Simulation summary

single Co adatom on fcc Co(111); RPBE; distance to the nearest Co atom (at the easiest hop's saddle) 2.23 Å; height above the clean surface's outermost atom (at the easiest hop's saddle) 1.74 Å; Bader charge (at the easiest hop's saddle) 0.06 e; magnitude of its Hirshfeld spin moment (at the easiest hop's saddle) 2.18 μB